## clean Si(111)-2×2 with adatoms, reaction SiH3Cl(g) → SiH2Cl* + H* (dissociative adsorption; SiH2Cl goes to the Si rest atom and H to the Si adatom) at an adatom and the nearest rest atom (bare Si and bare Si), simulation cell of area 1.54 nm²
rev-vdW-DF2//r2SCAN+rVV10 results
remark: not checked against measurements
adsorption energy E_ads of the reactant (negative = exothermic): -0.40 eV
final-state energy referenced to the separated reactants: -1.83 eV